Crystal	Space group	Case	Theory	Result
In6AlGaS8	Amm2	+2.4% (010) biaxial strain, out-of-plane dimension fixed	r2SCAN	mean distance to the nearest neighbour 2.481 Å; shortest distance from Ga to its first shell of neighbours 2.290 Å; longest distance from Ga to its first shell of neighbours 2.310 Å
HfSiO4 (hafnium silicate)	P21/c	lattice fixed to that of GeSiO4	PBEsol	mean distance to the nearest neighbour 1.756 Å; mean distance from the Hf site to its 6 nearest neighbours 1.977 Å
WMo3Te8	Pmm2	+2% strain along [001], no Poisson relaxation	rev-vdW-DF2	mean distance to the nearest neighbour 2.736 Å; shortest distance from Mo to its first shell of neighbours 2.734 Å; longest distance from Mo to its first shell of neighbours 2.750 Å
spinel MnCr2S4	Fd-3m	on the lattice of HgCr2S4	PBE	mean distance to the nearest neighbour 2.455 Å; mean distance from the Mn site to its 4 nearest neighbours 2.450 Å
famatinite-type Cu3SbSe4	-	+3% shear deformation between [110] and [001]	r2SCAN	mean distance to the nearest neighbour 2.422 Å; shortest distance from Se to its first shell of neighbours 2.395 Å; longest distance from Se to its first shell of neighbours 2.628 Å
Sn4S5Se3	Cm	on the lattice of Mo4S5Se3	PBE+D3(BJ)	mean distance to the nearest neighbour 2.362 Å; mean distance from the Sn site to its 6 nearest neighbours 2.789 Å
TiAl (titanium aluminide)	Pm-3m	lattice fixed to that of ScAl	PBEsol	mean distance to the nearest neighbour 2.896 Å; mean distance from the Ti site to its 8 nearest neighbours 2.896 Å
I (iodine)	-	free-standing 2D crystal	PBE	mean distance to the nearest neighbour 3.233 Å; height between the outermost atoms 5.214 Å; lattice constant a 4.393 Å; mean distance from the I site to its 3 nearest neighbours 3.233 Å
In2TeSe	-	free-standing 2D crystal, +1% in-plane biaxial strain	r2SCAN	mean distance to the nearest neighbour 2.746 Å; height between the outermost atoms 3.904 Å; shortest distance from Te to its first shell of neighbours 2.849 Å; longest distance from Te to its first shell of neighbours 2.903 Å
Ag3Sb	Pmm2	+2% uniaxial strain along [001], other dimensions held	r2SCAN	mean distance to the nearest neighbour 2.931 Å; shortest distance from Ag to its first shell of neighbours 2.903 Å; longest distance from Ag to its first shell of neighbours 3.284 Å
YSc2Ga2N5	Imm2	on the lattice of YSc2In2N5	LDA	mean distance to the nearest neighbour 2.146 Å; mean distance from the Ga site to its 6 nearest neighbours 2.304 Å
Si3GeGa2	F222	lattice fixed to that of Si3GeTa2	r2SCAN	mean distance to the nearest neighbour 2.525 Å; mean distance from the Ga site to its 10 nearest neighbours 2.851 Å